DFT results

ScSbS3 in P2_1/m, monoclinic was studied in HSE06, where its calculated minimum direct band gap equals 1.72 eV.
Ga5As3Te3 in Pc was studied in HSE06, where its calculated minimum direct band gap equals 0.67 eV and its calculated E_g^SOC equals 0.56 eV.
Tl3BSe3 in P21/m was studied in HSE06, where its calculated minimum direct band gap equals 1.80 eV and its calculated E_g^SOC equals 1.37 eV.
Within HSE06, tristrontium diphosphide (Sr3P2) in R-3, rhombohedral is found to have a calculated minimum direct band gap of 1.84 eV, a calculated E_g^SOC of 1.67 eV, a ρ_calc of 3.01 g/cc and a ΔE vs. competing phases of 17 meV/atom. Experiment gives Sr3P2 (phase not stated) a density of 2.68 g/cm³.